Calculations on an atomically thin sheet of monoclinic HBiSe2O6 (Cc, No. 9) (3 layers) with rVV10 (remark: doubtful) yield an electron affinity (EA) of 2.59 eV.

Calculations on neutral Zn(i) in orthorhombic ordered ZnS0.25Se0.5Te0.25 (Amm2, No. 38) (32-atom cell) with HSE yield a theoretical widest gap in the density of states around EF of 1.219 eV and a theoretical highest occupied to lowest unoccupied eigenvalue gap of 1.219 eV.

With HSE, we obtain for orthorhombic Al5AsTe2Se2 (Immm, No. 71) a ΔEf of -0.36 eV per atom.

With LDA, we obtain for orthorhombic CoPd5 (Cmmm, No. 65) a DOS within ~0.2 eV of EF of 1.474 states/eV per atom, a spin polarisation in the vicinity of the Fermi level of -53.95 % and a highest spin magnetic moment among all atomic sites of 2.102 μ_B.